{"formula": "Ga2SeS", "sg": "R3m", "case": "sheet, 2 layers", "xc": "PBE+D3(BJ)", "cleavage energy E_cl [J m⁻²]": 0.31}
{"formula": "BiInSb2Te6", "sg": "Cm", "case": "sheet, 2 layers", "xc": "PBE+D3(BJ)", "cleavage energy E_cl [J m⁻²]": 0.47}
{"formula": "monoclinic In₃Ga₃Se₂Te₄", "sg": "Cm, no. 8", "case": "atomically thin sheet, 2-layer slab", "xc": "PBE+D3(BJ)", "cleavage energy E_cl [J m⁻²]": 0.31}
{"formula": "H2FeO2", "sg": "P-3m1", "case": "sheet, 1 layer", "xc": "r²SCAN+rVV10", "cleavage energy E_cl [J m⁻²]": 0.69}